First-principles data

Calculations on IrRh₃Cu₃ in P6₃/m with PBEsol yield an elastic constant C33 of 392.6 GPa, an elastic constant C44 of 62.62 GPa, an isotropic Poisson ratio (VRH) of 0.346, a polycrystalline longitudinal sound velocity of 5.268 km s⁻¹, a vt (polycrystal) of 2.554 km s⁻¹ and a Debye temperature from elastic constants of 365.2 K.

Calculations on the (101) face of FePt₄Zn in P4/mmm (film 10.6 angstroms in thickness) with SevenNet-l3i5 (machine-learned potential) yield a surface energy σ of 1.3 J m-2.

With PBEsol, we obtain for the (110) face of TiTaWAl in P4mm (film 11.5 angstroms in thickness) a DOS within ~0.2 eV of EF of 0.781 states/eV per atom.

With r2SCAN+SOC, we obtain for the (110) face of AuCu₂Zn in Pmmm (film 17.4 angstroms in thickness) (remark: doubtful: it includes the strain energy of another functional's geometry) a surface energy σ of 1.2 J m-2.

With PBEsol, we obtain for a neutral F vacancy defect in CaAuF₄ in I4/mcm (24-site supercell) (remark: doubtful: the average over energy may be far from the value at the Fermi level itself, and can even change the other way) a DOS within ~0.4 eV of EF of 0.337 states/eV per atom.

With MACE-MPA-0 (machine-learned potential), we obtain for the (110) face of Nb₈W₂Mo in C2/m (film 8.5 angstroms in thickness) a surface energy σ of 2.6 J m-2.

Calculations on the (110) face of MnCo₂Al₃ in P4/mmm (film 8.0 angstroms in thickness) with LDA (remark: doubtful: it includes the strain energy of another functional's geometry) yield a surface energy σ of 2.6 J m-2.

Calculations on the (001) face of CsHg₂GaTe₄ in I222 (film 9.4 angstroms in thickness) with PET-OMat-S (machine-learned potential) yield a surface energy σ of 0.1 J m-2.

Calculations on Se substituting for Te (site 2 of 6) in a sheet of Bi5SbS3Te6 (1 in 12) with WC (remark: doubtful) yield an ionization potential (IP) of 5.2 eV.

With r2SCAN, we obtain for neutral Ge on the Ti site (14-fold site) in Ti₆IrGe₂ in P6̄2m (27-site supercell) a DOS within ~0.4 eV of EF of 0.866 states/eV per atom.

Calculations on a two-dimensional structure of Sc₂BiSbTe₆ in Pm (1L nanosheet) with LDA (remark: doubtful: it includes the strain energy of another functional's geometry) yield an enthalpy of formation of -0.6 eV atom⁻¹.

With r2SCAN+D4, we obtain for Au substituting for Ag in KAgF4 in I4/mcm (1 in 4) (remark: doubtful) a calculated largest spacing between adjacent energy levels near the Fermi level of 2.878 eV.

Calculations on CuBi₃O₆ in P2/m with MACE-MPA-0+D3(BJ) (machine-learned potential) yield a lowest optical phonon frequency at Γ (imaginary shown as negative) of 62.88 cm-1.

Calculations on the (010) surface of RuRhTe4 in P21/c (12.8 Å film) with r2SCAN yield a calculated VBM–CBM gap of 0.0 eV.

With mBEEF, we obtain for an Ag-on-Ni substitution (site 2 of 2) in Co₃Ni₄ in I4/mmm (Ag doping level: 25%) a DOS within ~0.4 eV of EF of 0.866 states/eV per atom, a near-EF spin polarization of -68.25 %, a net μ_spin per cell of 7.585 Bohr magnetons and a maximum local spin moment of 1.961 Bohr magnetons.

With r2SCAN, we obtain for the (112̄0) face of RuPtAl₄ in R3̄m (film 4.1 angstroms in thickness) an average nearest-neighbor distance ⟨dNN⟩ of 2.438 angstrom, a film thickness t from the outermost nuclear positions of 2.124 angstrom and a smallest interatomic separation of 2.411 angstrom.

With r2SCAN+D3(BJ), we obtain for a Cl-on-S substitution (site 4 of 5) in Hf₂TaS₅Te in P3m1 (1 out of 20) a lattice constant a of 3.569 angstrom, a unit-cell parameter c of 18.27 angstrom, a mean dopant–neighbour distance over the 3 closest atoms of 2.640 angstrom and a ΔV/V (per-atom volumes) of -0.248 %.

Calculations on the (112̄0) face of trizirconium tetranitride (Zr₃N₄) in R3̄m (film 6.8 angstroms in thickness) with r2SCAN yield an ionization potential (IP) of 3.9 eV.

Calculations on a sheet of Hf2TiSnS8 in C2/m (1 layer) with HSE06+D3(BJ) yield a calculated Eg^dir of 1.670 eV.

With PBEsol, we obtain for Eu₄NiPtCu₂Al₈ in Cm an enthalpy of formation of -0.5 eV atom⁻¹.

Calculations on neutral Al on the As site (next to 4 In) in In₄AlAs₄Sb in I4̄m2 (30-atom cell, chemical potentials of the pure elements) with SevenNet-0 (machine-learned potential) yield an E_form of 1.3 eV.

As measured, CuCl2 (C2/m) has a formation enthalpy of -220.1 kJ/mol (298 K). Calculations on tolbachite (copper dichloride) in C2/m with rev-vdW-DF2 yield an enthalpy of formation of -0.6 eV atom⁻¹.

With r2SCAN+rVV10, we obtain for the (100) face of AuAsTe in C2/m (film 11.8 angstroms in thickness) a DOS within ~0.2 eV of EF of 0.430 states/eV per atom.

With HSE06, we obtain for Ge substituting for B (site 2 of 2) in Ca4LuB3O10 in Cm (1 in 6) a substitutional energy of 5.2 eV.